Computed values

trigonal Ni-Cu compound Ni2Cu (No. 164) | GGA-PBE | net moment 0.29 μB/atom
Au-Cd-Sn compound AuCdSn2, (10-10)-cut slab, about 12 Å thick (on the ordered crystal's own axes), with Ge for the outermost Sn | GGA-PBEsol | computed band gap 0.00 eV
orthorhombic HfZrO4 (hafnium zirconium oxide) (No. 65), copper-for-zirconium substitution (CuZr), 1 in 4 | r²SCAN | lattice constant a 6.789 Å | lattice constant b 6.827 Å | lattice constant c 3.191 Å | mean distance from the doped site to its 6 nearest neighbours 2.010 Å | change in volume per atom -2.490 %
ZnSnO3 (C2/m) | GGA-PBE | shortest distance between two atoms 1.939 Å
tetragonal CuSn3O4 (copper tin oxide) (No. 99), silver-for-tin substitution (AgSn) (site 3 of 3), 1 in 12 | rev-vdW-DF2 | density of states within about 0.4 eV of the Fermi level 0.243 states/eV per atom
hcp Ag (No. 194), (0001) slab, 4.7 Å film | r²SCAN | work function 4.52 eV; vs expt.: Ag (Fm-3m): work function = 4.3 eV (bulk)
orthorhombic SnGe7 (tin germanide) (No. 38), neutral tin-site vacancy (VSn), 32-atom cell | r2SCAN+rVV10 | density of states within about 0.4 eV of the Fermi level 0.165 states/eV per atom
GaSe (gallium selenide), nanosheet | HSE06@PBE | ionization energy 6.32 eV
hexagonal Zr6FeTe2 (zirconium iron telluride) (No. 189) | LAK | energy of formation -0.39 eV/atom
In4GaTe5 (R-3m), Br substituting for Te (site 2 of 3), 20% Br | LDA (VWN) | density of states within about 0.4 eV of the Fermi level 0.357 states/eV per atom
Ti3CN2 (I4/mmm), (001) surface, 19.1 Å film | GGA-PBEsol | density of states within about 0.2 eV of the Fermi level 0.345 states/eV per atom
trigonal Ga-Al-Bi compound GaAlBi2 (No. 156), (11-20) slab, 6.7 Å film | PBE+D3 | ionization energy 4.48 eV
WSiC2 (P-4m2) | revPBE (remark: doubtful: the cell and its end members may not have kept one structure) | energy of mixing from SiC and WC in the F-43m structure 329.3 meV/atom
hexagonal WSi2 (P6222), neutral Si vacancy, 27-atom cell, W-rich | GGA-PBE | defect formation energy 0.53 eV
WS2, neutral S-on-W antisite in a sheet, 36-atom cell | GGA-PBEsol | ionization energy 5.30 eV
clausthalite (PbSe), (001) slab, 9.2 Å film | HSE06@PBE | ionization energy 4.65 eV
Pt1 Se1 Te1, nanosheet | GGA-PBEsol (remark: doubtful) | electron affinity 3.85 eV
Ru2PtNi (P4mm), (110) surface, 7.6 Å film | GGA-PBEsol | work function 5.21 eV
CdCoTe2 (R3m) | MACE-MPA-0 (machine-learned potential) (remark: not the ground state) | lowest optical phonon at the zone centre (negative if imaginary) 38.91 cm⁻¹
B19 MoPt | GGA-PBEsol | energy of formation -0.35 eV/atom
tetragonal As1 Na2 Sb1 Zn2 (No. 99), neutral antimony-on-arsenic antisite (SbAs), 24-atom cell | GGA-PBE | density of states within about 0.4 eV of the Fermi level 0.071 states/eV per atom
triclinic S2 Se4 Sn3 (No. 2), nanosheet, 1 layer | PBE+D3(BJ) | ionization energy 6.17 eV
zinc blende BP (No. 216), neutral lithium at an interstitial site (Li_i), 54-atom cell, P-rich | GGA-PBEsol (remark: doubtful) | defect formation energy 1.74 eV
SnGe3Se4, sheet | revTPSS (remark: doubtful) | electron affinity 3.42 eV
ZrSn3Si4S2O14 (Pm) | r²SCAN | mean electron mass 0.41 m_e
rhombohedral BiFeO3, neutral bismuth-site vacancy (VBi), 30-atom cell, from the pure elements | r²SCAN (remark: doubtful: it includes the strain energy of another functional's geometry) | defect formation energy 5.66 eV
Cs3Rb2Ca2As3 (Imm2) | GGA-PBE | transverse speed of sound in a polycrystal 1.647 km/s | elastic Debye temperature 160.2 K
AlB2-type YB2, carbon-for-boron substitution (CB), under -1% of biaxial strain in the (0001) plane, 1 in 16 | LDA | density of states within about 0.4 eV of the Fermi level 0.329 states/eV per atom
monoclinic Mg5ZnO6 (magnesium zinc oxide) (No. 12), neutral oxygen-site vacancy (VO) (next to 4 Mg and 2 Zn), 24-atom cell, from the pure elements | MACE-MPA-0 (machine-learned potential) | defect formation energy 5.97 eV
tetragonal CuO (copper oxide) (No. 131), silver-for-copper substitution (AgCu), 25% Ag | GGA-PBE (remark: doubtful: the average over energy may be far from the value at the Fermi level itself, and can even change the other way) | density of states within about 0.4 eV of the Fermi level 0.545 states/eV per atom
ZnSnAsSb (R3m), (11-20) surface, 6.4 Å film | r²SCAN (remark: doubtful) | density of states within about 0.2 eV of the Fermi level 0.180 states/eV per atom
rhombohedral HgZnSe2 (mercury zinc selenide) (No. 160) | LDA | computed band gap 0.00 eV